DFT results

r2SCAN predicts that the 10 O atoms (those within 4 Å of the defect) at an O vacancy (charge +2; the missing O was bonded to 1 In, 1 Ga and 2 Zn; nearest metals In at 2.2 Å, Zn at 2.3 Å, Ga at 2.5 Å, Zn at 2.6 Å and In at 3.6 Å) in amorphous In-Ga-Zn-O (In:Ga:Zn = 3:2:1) (remark: not checked against measurements; a learned potential made the glass; includes a lasting rearrangement of the glass; without the cell's charged background, about 0.2 eV higher per unit of positive charge) has an initial-state ⟨E_B(defect) − E_B(no defect)⟩ for the O 1s level of the same atoms of 0.26 eV.